Calculated properties

r²SCAN run on CsCl-type CaPd (100) (Pm-3m), outermost layer a half-occupied layer of Ca, subsurface Pd finished: out-of-plane displacement of outer calcium atoms (positive away from the slab centre) = -0.31 Å
DD-RSH-CAM run on hexagonal Ba4 Nb2 O9 (P63/m), oxygen-site chlorine (ClO), 12i site at (0.11, 0.36, 0.61) finished: ε(+/0) − Ev = 4.79 eV, Ec − ε(+/0) = 1.95 eV, ε(0/-) − Ev = 5.34 eV, Ec − ε(0/-) = 1.40 eV
HSE run on monoclinic C2 N2 S2 Sr1 (C2/c), sulfur on the nitrogen site (SN) finished: ε(+/0) − Ev = 2.34 eV, Ec − ε(+/0) = 2.67 eV, ε(0/-) − Ev = 3.31 eV, Ec − ε(0/-) = 1.70 eV, ε(-/2-) − Ev = 3.44 eV, Ec − ε(-/2-) = 1.57 eV
r²SCAN run on CaCrOTe2 (C2/m), (001) surface, ending in half a plane of Te over Ca and, on the other side, ending in half a plane of Te over Te and Cr finished: average surface energy = 0.35 J/m^2, mean surface stress (fxx + fyy)/2 (tension positive) = 0.6 N/m
DD-RSH-CAM run on monoclinic Dy2O3, dysprosium-site magnesium (MgDy), 4i site at (0.47, 0, 0.19) (remark: 4f levels left out) finished: ε(+/0) − Ev = 1.65 eV, Ec − ε(+/0) = 5.18 eV, ε(0/-) − Ev = 1.66 eV, Ec − ε(0/-) = 5.16 eV
r2SCAN+rVV10 run on tetragonal As3 Ga1 In2 (100) (I-4m2), outermost layer As3 Ga1 In2, subsurface As3 Ga1 In2 finished: out-of-plane displacement of outer indium atoms (positive away from the slab centre) = -0.44 Å, out-of-plane displacement of outer gallium atoms (positive away from the slab centre) = -0.51 Å
r2SCAN with HSE06 band edges run on tetragonal Ag1 Cu2 S4 Sb1 (I-42m), copper-site chromium (CrCu), in the growth environment that most promotes this defect (remark: further charges may be stable) finished: E_form (EF at midgap) = 2.94 eV
r2SCAN+rVV10 run on orthorhombic F3 In1 Zn1 (041) (Cmcm), outermost layer In, subsurface F, F and Zn and, on the other side, outermost layer F, subsurface In, Zn, F and F finished: average surface energy = 0.33 J/m^2, mean surface stress (fxx + fyy)/2 (tension positive) = -0.1 N/m